DFT results

Compound  Symmetry  Case  measured  Functional  Remark  Result
MoWPt4  C2/m, No. 12  -0.8% biaxial strain in the (100) plane  -  DFT-PBEsol  -  DOS within ~0.2 eV of E_F 0.555 states/eV per atom; strain energy per atom 3.980 meV per atom; mean biaxial stress (tension positive) -5.428 GPa
LaPt  P63/mmc, No. 194  -  -  DFT-HSE06  -  DOS within ~0.2 eV of E_F 0.471 states/eV per atom; ⟨v_F⟩ 6.251 10⁵ m/s
Co5In2Ni  R3m, No. 160  on the lattice of Co5Pd2Ni  -  WC  -  DOS within ~0.2 eV of E_F 0.967 states/eV per atom; spin polarization ratio near the Fermi energy -56.96 %; maximum atom-resolved spin moment 1.673 μ_B
PdAu5Ag4  Cmmm, No. 65  -  -  DFT-HSE06  -  DOS within ~0.2 eV of E_F 0.216 states/eV per atom
BaAu3Cu2  P6/mmm, No. 191  on the lattice of BaPt3Cu2  -  DFT-HSE06  -  DOS within ~0.2 eV of E_F 0.301 states/eV per atom; Hill shear modulus 44.47 GPa; VRH-averaged elastic modulus E 120.7 GPa; elastic stiffness constant C11 197.1 GPa; elastic stiffness constant C12 113.1 GPa; elastic stiffness constant C13 108.7 GPa
Y2Ni3AlGe4  P-4m2, No. 115  -  -  DFT-HSE06  doubtful  DOS within ~0.2 eV of E_F 0.246 states/eV per atom
GaSnBi  I4mm, No. 107  -0.5% biaxial strain in the (100) plane  -  SCAN  -  DOS within ~0.2 eV of E_F 0.483 states/eV per atom; ⟨v_F⟩ 11.35 10⁵ m/s
Sc2RuPd  Fm-3m, No. 225  -  -  vdW-DF-C09  -  DOS within ~0.2 eV of E_F 0.368 states/eV per atom; ⟨v_F⟩ 4.807 10⁵ m/s; Hill shear modulus 56.33 GPa; VRH-averaged elastic modulus E 149.6 GPa; elastic stiffness constant C11 218.0 GPa; elastic stiffness constant C12 107.8 GPa
hexagonal ZrO  P-62m  +1.5% biaxial strain in the (0001) plane, other dimensions held  -  DFT (LDA)  -  DOS within ~0.2 eV of E_F 0.076 states/eV per atom
TaCo5Al4  P4/mmm  at 3 GPa  -  DFT-PBEsol  -  DOS within ~0.2 eV of E_F 0.402 states/eV per atom
Mn3Ge  P63/mmc, No. 194  +2.4% uniaxial strain along [1-100]  unstrained Mn3Ge (hexagonal, P63/mmc): ordered moment 2 μB (for Mn, neutron diffraction)  EV93  -  DOS within ~0.2 eV of E_F 0.856 states/eV per atom; spin polarization ratio near the Fermi energy 4.91 %; maximum atom-resolved spin moment 1.688 μ_B
CdTi2Mo  P4/mmm, No. 123  -  -  MS-B86bl  -  DOS within ~0.2 eV of E_F 0.883 states/eV per atom; ⟨v_F⟩ 3.040 10⁵ m/s
BaZnGa2Cd  I-4m2  -  -  DFT-PBEsol  -  DOS within ~0.2 eV of E_F 0.408 states/eV per atom
TiNi4Al5  P4/mmm, No. 123  -  -  DFT-r2SCAN  -  DOS within ~0.2 eV of E_F 0.469 states/eV per atom
Ti4W5  P-3m1, No. 164  +1% biaxial strain in the (10-10) plane  -  DFT-PBEsol  -  DOS within ~0.2 eV of E_F 1.356 states/eV per atom; strain energy per atom 2.281 meV per atom; mean biaxial stress (tension positive) 2.501 GPa
PtTi4Al5  P4/m, No. 83  -  -  DFT-r2SCAN  -  DOS within ~0.2 eV of E_F 0.541 states/eV per atom
Ta6AlGaP  P-6, No. 174  on the lattice of Zr6AlGaP  -  r2SCAN+D3(BJ)  -  DOS within ~0.2 eV of E_F 0.596 states/eV per atom
Os4Rh5  I4/mmm, No. 139  -  -  DFT-PBEsol  -  DOS within ~0.2 eV of E_F 0.802 states/eV per atom; Hill shear modulus 214.0 GPa; VRH-averaged elastic modulus E 532.1 GPa; elastic stiffness constant C11 649.2 GPa; elastic stiffness constant C12 149.8 GPa; elastic stiffness constant C13 237.5 GPa
BaIn3  Pm-3m  -  -  WC  -  DOS within ~0.2 eV of E_F 0.616 states/eV per atom; Hill shear modulus 20.76 GPa; VRH-averaged elastic modulus E 51.59 GPa; elastic stiffness constant C11 55.94 GPa; elastic stiffness constant C12 22.16 GPa; elastic stiffness constant C44 23.83 GPa
MoAg4  I4/mmm, No. 139  -  -  vdW-DF-cx  -  DOS within ~0.2 eV of E_F 0.432 states/eV per atom
V2Se3Te  R3m, No. 160  -  -  DFT-HSE06  -  DOS within ~0.2 eV of E_F 0.132 states/eV per atom; spin polarization ratio near the Fermi energy 37.59 %; maximum atom-resolved spin moment 1.434 μ_B
PrMo2Si2C  P4/mmm, No. 123  -1.5% biaxial strain in the (001) plane  -  r2SCAN+rVV10  -  DOS within ~0.2 eV of E_F 0.461 states/eV per atom; strain energy per atom 10.70 meV per atom; mean biaxial stress (tension positive) -7.185 GPa
ZrIr2Si  Cmcm, No. 63  -2.25% biaxial strain in the (010) plane  -  DFT-PBEsol  -  DOS within ~0.2 eV of E_F 0.560 states/eV per atom; strain energy per atom 23.60 meV per atom; mean biaxial stress (tension positive) -11.05 GPa
FeAgCu2  I-4m2, No. 119  -  -  DFT-r2SCAN  -  DOS within ~0.2 eV of E_F 0.508 states/eV per atom; ⟨v_F⟩ 5.056 10⁵ m/s; spin polarization ratio near the Fermi energy -47.06 %; maximum atom-resolved spin moment 3.259 μ_B; orbital moment of the most magnetic element 0.062 μ_B